Simulation summary

According to AK13, a neutral O vacancy (site 2 of 3) in CuB2SnO6 [P-1] (30-atom supercell) has a M_tot per cell of 1 μ_B and a maximum local spin moment of 0.490 μ_B.
At the r²SCAN level, Mn substituting for Pd in B2 PdIn (1 of 16 replaced) (remark: doubtful) shows a M_tot per cell of 3.438 μ_B.
According to r2SCAN+D3(BJ)-ATM, a neutral Sn vacancy (site 2 of 3) in ordered Sn0.3125Ge0.6875 [P-4m2] (32-atom supercell) (remark: doubtful) has a M_tot per cell of 0.378 μ_B and a maximum local spin moment of 0.031 μ_B.
According to r²SCAN, Zr substituting for Mg (3-fold site) in low-pressure Mg3BN3 (1 of 18 replaced) (remark: doubtful) has a M_tot per cell of 0.250 μ_B and a maximum local spin moment of 0.076 μ_B.
According to vdW-DF2, Sn substituting for P (4-fold site) in RbKAuP [Amm2] (1 in 8) has a M_tot per cell of 0.948 μ_B and a maximum local spin moment of 0.306 μ_B.
At the rVV10 level, the neutral As self-interstitial in ordered AlP0.25As0.75 [Pm] (32-atom supercell) (remark: doubtful: the moment doesn't fit the electron count, so bands are partly filled on this k-mesh) shows a M_tot per cell of 0.732 μ_B and a maximum local spin moment of 0.121 μ_B.
According to r²SCAN, Sb substituting for Te (next to 4 Hg) in ordered Hg0.75Zn0.25Se0.25Te0.75 [R3m] (1 of 12 replaced) (remark: doubtful: the moment doesn't fit the electron count, so bands are partly filled on this k-mesh) has a M_tot per cell of 0.641 μ_B and a maximum local spin moment of 0.098 μ_B.
At the r²SCAN level, a neutral Cd vacancy in CuCdAlS3 [Cm] (36-atom cell) (remark: doubtful: the moment doesn't fit the electron count, so bands are partly filled on this k-mesh) shows a M_tot per cell of 1.635 μ_B and a maximum local spin moment of 0.181 μ_B.
At the r²SCAN level, neutral N in an interstitial position in lanthanum iron germanide LaFe3Ge2 [P6_3/mmc] (36-atom supercell) (remark: doubtful) shows a M_tot per cell of 42.4 μ_B.
At the r2SCAN+rVV10 level, Hf substituting for Cd in CdGeP2 chalcopyrite (1 of 16 replaced) shows a M_tot per cell of 2 μ_B and a maximum local spin moment of 0.553 μ_B.
According to r²SCAN, S substituting for Cl in Fr2PtCl6 [Fm-3m] (1 in 24) has a M_tot per cell of 1 μ_B and a maximum local spin moment of 0.503 μ_B.
At the TASK level, a neutral Br vacancy in lithium palladium bromide Li2PdBr6 [P-31m] (27-atom supercell) shows a M_tot per cell of 1 μ_B and a maximum local spin moment of 0.463 μ_B.
According to GGA-PBEsol, Co substituting for Cu in CuAlS2 [P-4m2] (1 in 16) has a M_tot per cell of 2 μ_B and a maximum local spin moment of 1.545 μ_B.
According to vdW-DF-cx, Nb substituting for Si (site 3 of 5) in SiC [P3m1] (1 of 35 replaced) has a M_tot per cell of 1 μ_B and a maximum local spin moment of 0.541 μ_B.
According to r²SCAN, a neutral Rh antisite on the Cu site in copper rhodium fluoride CuRhF6 [P-31c] (48-atom supercell) has a M_tot per cell of 10 μ_B and a maximum local spin moment of 0.995 μ_B.
According to r²SCAN, Te substituting for I (site 2 of 5) in yttrium nickel iodide Y6NiI10 [P-1] (doped with 10% tellurium) has a M_tot per cell of 1 μ_B and a maximum local spin moment of 0.105 μ_B.